Task: estimate the r²SCAN result for a neutral O interstitial in L10 NiFe [P4/mmm] (32-atom cell).
Answer: D(E) averaged from about 0.4 eV below to about 0.4 eV above EF 0.565 states/eV per atom, electron spin polarization in an energy window around EF -52.90 % and max. atomic spin moment ms 2.904 Bohr magnetons

Q: What does WC give for the (001) surface of CrB [Cmcm] (8.7 Å film) (remark: doubtful)?
A: The D(E) averaged from about 0.2 eV below to about 0.2 eV above EF is 0.953 states/eV per atom.